{"formula": "bare Mo(110)", "case": "reaction CoCp(CO)2 → Co(C5H5)(CO)* + CO* (dissociative adsorption), 1.12 nm² cell", "xc": "r²SCAN+rVV10", "Bader atomic charge Q(Mo) of the reacting atom in the transition-state structure [e]": 0.52, "Bader atomic charge Q(Co) of the reacting atom in the transition-state structure [e]": 0.40, "Bader atomic charge Q(C) of the reacting atom in the transition-state structure [e]": 0.14}
{"formula": "bare tungsten(110)", "case": "reaction MoOF4 → MoF4* + O* at a full inhibitor layer of acetic acid (bound by AcOH → C2H3O2* + ½ H2; 7.4 per nm²), less one molecule per cell,, surface cell area 1.48 nm²", "xc": "r²SCAN+rVV10", "remark": "the inhibitors move aside, over an unknown barrier", "Bader atomic charge of the Mo atom taking part in the reaction, at the transition state [e]": 2.38, "Bader atomic charge of the O atom taking part in the reaction, at the transition state [e]": -1.18}